Calculated properties

B2GP-PLYP-D3(BJ)//ωB97X-D3(BJ) predicts that the reaction WO(NH2)(g) + e⁻ → W(NH2)⁻(g) + O(g) (remark: not checked against measurements) has a thermochemical threshold Eth(0 K) of 7.08 eV.
ωB97M-V//ωB97X-D3(BJ) predicts that dissociative ionization of gaseous MnO2Cl into MnOCl + O⁺ + 2 e⁻ by electron impact (remark: not checked against measurements; unsure, as CCSD(T) disagrees; a ground state's spin is unsure; spin-contaminated) has a thermochemical threshold Eth(0 K) of 16.90 eV.
r2SCAN-D4//ωB97X-D3(BJ) predicts that the gas-phase dissociative ionization e⁻ + SiMe3(OCH2CF3) → SiMe3 + OCH2CF3⁺ (rearranged) + 2 e⁻ (remark: not checked against measurements) has a thermochemical threshold Eth(0 K) of 12.77 eV.
PBE0-D3(BJ)//ωB97X-D3(BJ) predicts that the electron-attachment-induced cleavage of vapor-phase WF4Cl into neutral WF4 and the atomic chlorine anion (remark: not checked against measurements) has a thermochemical threshold Eth(0 K) of -0.13 eV.
ωB97M-V//ωB97X-D3(BJ) predicts that the gas-phase ion-pair formation e⁻ + V(NEtMe) → V⁻ + NEtMe⁺ (rearranged) + e⁻ (remark: not checked against measurements) has a thermochemical threshold Eth(0 K) of 7.49 eV.
PBE0-D3(BJ)//ωB97X-D3(BJ) gives the gas-phase dissociative electron attachment e⁻ + CH3CF=CH2 → CH2=CF⁻ + CH3 (parent molecule: 2-fluoropropene) (remark: not checked against measurements) a thermochemical threshold Eth(0 K) of 3.14 eV.
B2GP-PLYP-D3(BJ)//ωB97X-D3(BJ) predicts that the electron-attachment-induced cleavage of vapor-phase CrOF4 into neutral CrF4 and the atomic oxygen anion (remark: not checked against measurements; the double hybrid and the other functionals disagree) has a thermochemical threshold Eth(0 K) of 1.90 eV.
PBE0-D3(BJ)//ωB97X-D3(BJ) gives dissociative ionization of gaseous RuH3 into RuH2 + H⁺ + 2 e⁻ by electron impact (remark: not checked against measurements) a thermochemical threshold Eth(0 K) of 16.06 eV.
PBE0-D3(BJ)//ωB97X-D3(BJ) predicts that the gas-phase dissociative ionization e⁻ + Si(nBu)Cl3 → Si(nBu)Cl2⁺ + Cl + 2 e⁻ (remark: not checked against measurements) has a thermochemical threshold Eth(0 K) of 11.45 eV.
ωB97M-V//ωB97X-D3(BJ) predicts that the gas-phase dissociative ionization e⁻ + Nb(NtBu)F3 → NbF3⁺ + NtBu + 2 e⁻ (remark: not checked against measurements) has a thermochemical threshold Eth(0 K) of 13.84 eV.
r2SCAN-D4//ωB97X-D3(BJ) gives the gas-phase dissociative electron attachment e⁻ + YCl2(OMe) → YCl2⁻ + OCH3 (remark: not checked against measurements) a thermochemical threshold Eth(0 K) of 3.67 eV.
CCSD(T)//ωB97X-D3(BJ) predicts that the gas-phase dissociative ionization e⁻ + Co(acac) → Co⁺ + acac + 2 e⁻ (acac: acetylacetonato) (remark: not checked against measurements) has a thermochemical threshold Eth(0 K) of 11.49 eV.
PBE0-D3(BJ)//ωB97X-D3(BJ) predicts that the gas-phase ion-pair formation e⁻ + ZnEt(OSiH3) → Zn(OSiH3)⁻ + C2H5⁺ + e⁻ (remark: not checked against measurements) has a thermochemical threshold Eth(0 K) of 9.02 eV.
r2SCAN-D4//ωB97X-D3(BJ) gives the electron-attachment-induced cleavage of vapor-phase HfClBr2 into neutral HfBr2 and the atomic chlorine anion (remark: not checked against measurements) a thermochemical threshold Eth(0 K) of 1.83 eV.
PBE0-D3(BJ)//ωB97X-D3(BJ) predicts that the gas-phase dissociative electron attachment e⁻ + SnF4(SMe2) → SnF3(SMe2) + F⁻ (remark: not checked against measurements) has a thermochemical threshold Eth(0 K) of 1.28 eV.
B2GP-PLYP-D3(BJ)//ωB97X-D3(BJ) predicts that the gas-phase ion-pair formation e⁻ + SiF4(py) → SiF4⁻ + pyridine⁺ + e⁻ (py: pyridine) (remark: not checked against measurements) has a thermochemical threshold Eth(0 K) of 9.91 eV.
PBE0-D3(BJ)//ωB97X-D3(BJ) predicts that the gas-phase dissociative electron attachment e⁻ + tfac → CH3C(O)CHCO⁻ + CF3 (parent molecule: the neutral radical of the trifluoroacetylacetonato ligand) (remark: not checked against measurements) has a thermochemical threshold Eth(0 K) of 0.33 eV.
r2SCAN-D4//ωB97X-D3(BJ) predicts that the gas-phase dissociative electron attachment e⁻ + SbBr3 → SbBr2 + Br⁻ (remark: not checked against measurements) has a thermochemical threshold Eth(0 K) of -0.53 eV.
r2SCAN-D4//ωB97X-D3(BJ) predicts that the gas-phase EI fragmentation SbF2Br + e⁻ → [SbFBr]⁺ + F + 2e⁻ (remark: not checked against measurements) has a thermochemical threshold Eth(0 K) of 13.11 eV.
ωB97M-V//ωB97X-D3(BJ) predicts that the gas-phase ion-pair formation e⁻ + RuO2Br → RuOBr⁺ + O⁻ + e⁻ (remark: not checked against measurements; unsure, as CCSD(T) disagrees; a ground state's spin is unsure) has a thermochemical threshold Eth(0 K) of 12.15 eV.
PBE0-D3(BJ)//ωB97X-D3(BJ) predicts that the gas-phase EI fragmentation GeHFCl + e⁻ → [GeFCl]⁺ + H + 2e⁻ (remark: not checked against measurements) has a thermochemical threshold Eth(0 K) of 11.79 eV.
B2GP-PLYP-D3(BJ)//ωB97X-D3(BJ) predicts that the gas-phase dissociative electron attachment e⁻ + HfCl3(OPh) → HfCl2(OPh)⁻ + Cl (remark: not checked against measurements) has a thermochemical threshold Eth(0 K) of 4.12 eV.
r2SCAN-D4//ωB97X-D3(BJ) gives the reaction ICl2(g) + e⁻ → ICl⁻(g) + Cl(g) (remark: not checked against measurements) a thermochemical threshold Eth(0 K) of -1.40 eV.
r2SCAN-D4//ωB97X-D3(BJ) predicts that the gas-phase dissociative electron attachment e⁻ + ZnMe → Zn + CH3⁻ (remark: not checked against measurements) has a thermochemical threshold Eth(0 K) of 0.83 eV.